{"compound": "Cu2ZnSiSe4", "space_group": "#82", "method": "r²SCAN", "elastic constant (C11) [GPa]": 98.5, "elastic constant (C12) [GPa]": 55.9, "elastic constant (C13) [GPa]": 58.8, "elastic constant (C33) [GPa]": 97.7, "elastic constant (C44) [GPa]": 43.2, "elastic constant (C66) [GPa]": 42.9}
{"compound": "Sr2Au5Si3", "space_group": "#72", "method": "r²SCAN", "nearest neighbours (Au–Si) [Å]": 2.45, "nearest neighbours (Sr–Au) [Å]": 3.26}
{"compound": "LaMg6In2", "space_group": "P4/mmm", "method": "r²SCAN", "states at the Fermi level per eV per atom of its element (La 5d)": 0.90, "states at the Fermi level per eV per atom of its element (La 4f)": 0.094, "states at the Fermi level per eV per atom of its element (In 5s)": 0.056, "states at the Fermi level per eV per atom of its element (In 5p)": 0.35}
{"compound": "BaSrCa2Cl8", "space_group": "#10", "method": "r2SCAN+rVV10", "energy above hull [meV/atom]": 77, "cohesive energy [eV/atom]": 4.41, "density [g/cm³]": 2.66}
{"compound": "CsBiMo2O8", "space_group": "#147", "method": "r²SCAN", "electron density of states mass [m_e]": 6.2, "effective density of conduction states at 300 K [per cm³]": 3.8e+20, "distance to the next conduction band [eV]": 0.00, "hole mass [m_e]": 5.5, "hole density of states mass [m_e]": 6.9, "effective density of valence states at 300 K [per cm³]": 4.6e+20}
{"compound": "Nd3Au3Sb4", "space_group": "#220", "method": "r2SCAN+rVV10", "mean Bader basin volume (Nd) [Å³]": 20.1, "mean Bader basin volume (Au) [Å³]": 24.6, "mean Bader basin volume (Sb) [Å³]": 29.5}
{"compound": "SrPdAuAl2", "space_group": "#129", "method": "r²SCAN", "colour CIELAB (L*)": 84, "colour CIELAB (a*)": -2, "colour CIELAB (b*)": 2, "colour CIELAB (C*)": 3}
{"compound": "RbPF6", "space_group": "R-3m", "method": "r²SCAN", "mean electron mass [m_e]": 0.59}
{"compound": "BaC8", "space_group": "P6/mmm", "method": "r²SCAN", "electrons per atom (filled shells, Ba 5p)": 5.9, "band centre from the Fermi level (filled shells, Ba 5p) [eV]": -14.82, "electrons per atom (filled shells, C 2p)": 3.0, "band centre from the Fermi level (filled shells, C 2p) [eV]": -7.84}
{"compound": "C14H20N2O10", "space_group": "#2", "method": "r2SCAN+rVV10 shifted to the HSE06 gap", "refractive index at long wavelengths": 1.69, "electronic permittivity": 2.86, "refractive index at 589 nm": 1.73, "birefringence at long wavelengths": 0.182, "birefringence at 589 nm": 0.207, "Abbe number": 25}
{"compound": "Na3LiMn2O6", "space_group": "C2/m", "method": "r2SCAN+U", "net moment [μB/atom]": 0.5}
{"compound": "WRu5", "space_group": "#38", "method": "r²SCAN", "permittivity at 633 nm (ε1)": 3.4, "permittivity at 633 nm (ε2)": 45}